DFT results

r2SCAN+rVV10 run on C10H13ClO2 (P21) finished: first-neighbor distance r(C–H) = 1.08 angstrom, first-neighbor distance r(C–O) = 1.35 angstrom, NN C–C separation = 1.39 angstrom, first-neighbor distance r(C–Cl) = 1.74 angstrom
r²SCAN run on Ac(HF)(BF4)2F (P2_1/m) finished: C46 = 8.2 GPa
r²SCAN run on MnTiSe3 (C2/m) finished: largest magnetic moment from the spin density integrated over an atomic sphere = 4.28 μB
r2SCAN+rVV10 run on LaTe3 (lanthanum tritelluride) (Cmcm) finished: reflectance at a wavelength of 450 nm = 27 %, reflectance at a wavelength of 550 nm = 37 %, reflectance at a wavelength of 633 nm = 63 %, reflectance at a wavelength of 650 nm = 64 %
r²SCAN run on ZnPd2PtO6 (Cmmm) finished: reflectance at a wavelength of 450 nm = 43 %, reflectance at a wavelength of 550 nm = 45 %, reflectance at a wavelength of 633 nm = 45 %, reflectance at a wavelength of 650 nm = 45 %
r²SCAN run on Hf6NbZn5 (Immm) finished: CIELAB lightness L* = 78, CIELAB a* = 0.00, CIELAB yellow-blue coordinate b* = 0.00, CIELAB chroma C* = 1
r²SCAN run on MnCo5Ga4 (P4/mmm) finished: volume per atom = 12 Å³/atom
r2SCAN+rVV10 run on Sr3Sc2ZrAs6 (C2/m) finished: mean net atomic charge of Sr from Bader analysis = 1.39 e, mean net atomic charge of Sc from Bader analysis = 1.68 e, mean net atomic charge of Zr from Bader analysis = 1.82 e, mean net atomic charge of As from Bader analysis = -1.56 e
r2SCAN+rVV10 run on CaPb2SnBr8 (P2/m) finished: Br 4p orbital occupancy per atom = 5.5, centroid of the occupied Br 4p PDOS (E_VBM = 0) = -2.33 eV
r2SCAN+rVV10 run on SrAg2SiSe3S (P1) finished: C11 = 75.0 GPa, C12 = 43.8 GPa, C13 = 30.7 GPa, C22 = 92.2 GPa, C23 = 36.8 GPa, C33 = 62.4 GPa
r2SCAN+U run on NaPuO(PO4) (C2/c) finished: net magnetization = 0.40 T
r2SCAN+rVV10 run on NaLuSe2 (R-3m) finished: electron effective mass mn* (density of states) = 1.3 m_0, effective density of states in the conduction band at 300 K = 3.8e+19 cm⁻³, E_CB2 − E_CB1 = 2.36 eV, effective mass (holes) = 0.66 m_0, hole density-of-states effective mass = 1.4 m_0, NV (300 K) = 4.1e+19 cm⁻³
r²SCAN run on BaAg2In3 (C2/m) finished: plasma energy ħω_p = 3.72 eV, Fermi-surface rms average of vF = 6.17 ×10⁵ m/s, electrical resistivity times electron MFP = 23.1 ×10⁻¹⁶ Ω m², minimum plasma frequency = 2.30 eV, largest principal plasma frequency = 4.79 eV, ρλ product along the best axis = 13.9 ×10⁻¹⁶ Ω m²
r2SCAN+U+rVV10 run on KAg2CuCl6 (P1) finished: K 3p orbital occupancy per atom = 6.0, barycentre of the filled part of the K 3p band referenced to the Fermi energy = -12.43 eV, Ag 4d orbital occupancy per atom = 9.7, barycentre of the filled part of the Ag 4d band referenced to the Fermi energy = -2.88 eV, Cu 3d orbital occupancy per atom = 9.3, barycentre of the filled part of the Cu 3d band referenced to the Fermi energy = -4.08 eV
r2SCAN+rVV10 run on Na3GdBr6 (P2_1/c) finished: C11 = 29.0 GPa, C12 = 16.2 GPa, C13 = 12.5 GPa, C22 = 43.9 GPa, C23 = 13.8 GPa, C33 = 34.6 GPa
r²SCAN run on Y3Zn2Ga (P4/mmm) finished: optical absorption per unit volume of a small spherical particle in water between 400 and 700 nm = 14 μm²/μm³, optical absorption per unit volume of a small spherical particle in water between 700 and 1350 nm = 4.3 μm²/μm³
r2SCAN+rVV10 run on Ca6Sb3O2 (I4/mmm), 121Sb Mössbauer effect finished: average Mössbauer isomer shift (IS) referenced to InSb = 1.31 mm/s
r²SCAN run on Ca5Pt2Sb (I4/mcm) finished: electric field gradient Vzz at Sb = 2.65 ×10²¹ V/m², EFG asymmetry parameter η at the Sb site = 0.00, abs(CQ) for Sb = 34.8 MHz, max. NQR freq. (Sb) = 10.4 MHz
r2SCAN + spin-orbit coupling run on C11H10CdN2O5 (P-1) finished: r²SCAN energy gap with spin-orbit interaction = 3.34 eV
r²SCAN run on WCo8 (I4/mmm) finished: width of the hyperbolic region = 0.00 eV, avg. Im ε_inter for λ from 800 to 2500 nm = 49
r²SCAN run on AcMgZn2In (I-4m2) finished: CIELAB lightness L* = 79, CIELAB a* = 0.00, CIELAB yellow-blue coordinate b* = -1, CIELAB chroma C* = 1
r2SCAN+U run on LiMnF5 (Pmmn) finished: net spin moment = 0.0 μB/atom
r²SCAN run on LaMg2Pd4Zn (R-3m) finished: interband contribution to ε2 at 0.5 eV = 91, interband contribution to ε2 at 0.75 eV = 65, interband contribution to ε2 at 1 eV = 44, interband contribution to ε2 at 1.25 eV = 28, interband contribution to ε2 at 1.5 eV = 19, interband contribution to ε2 at 2 eV = 9.6
r2SCAN+rVV10 run on KNa2HfCl8 (P2/m) finished: splitting between the top valence band and the next same-spin band = 0.25 eV
r²SCAN run on Sr4AuZn3 (Pmm2) finished: volume per atom = 31 Å³/atom
r2SCAN+rVV10 run on CsPO2S (P-1) finished: K/G = 2.45, longitudinal elastic wave velocity (vl) = 2.96 km/s, transverse sound velocity = 1.52 km/s, Debye velocity = 1.70 km/s, ΘD = 179 K, κ_min = 0.42 W m⁻¹ K⁻¹
HSE06 run on CuAu-ordered copper indium disulfide (P-4m2) finished: calculated energy band gap = 1.1 eV [expt.: CuInS2 (chalcopyrite, I-42d): band gap = 1.54 eV]
r²SCAN run on Sr2Zn3O5 (Immm) finished: average electron effective mass = 0.34 m_0
r2SCAN+U run on BaSr2MnO5 (I4/mcm) finished: in-plane (ab) hole effective mass = 4.4 m_0, effective hole mass along the crystallographic c axis = 0.79 m_0
r²SCAN run on BaPtCuIn5 (Imm2) finished: interband contribution to ε2 at 3 eV = 11, interband contribution to ε2 at 5 eV = 5.0
r²SCAN run on Ca2Ag3Ga4Sn (P-4m2) finished: unscreened Drude plasma frequency ħω_p = 5.25 eV, minimum unscreened plasma energy over polarizations = 4.38 eV, position of the lowest plasmon resonance = 12.24 eV, plasmonic quality factor −ε1/ε2 at 633 nm = 0.11, solar absorptance of an opaque sample = 36 %, visible light transmittance of a 10 nm film = 25 %
r²SCAN run on ZnScRhO4 (Imma) finished: electron m* (∥ b) = 0.53 m_0, electron m* (∥ c) = 0.65 m_0, me*[100] = 0.70 m_0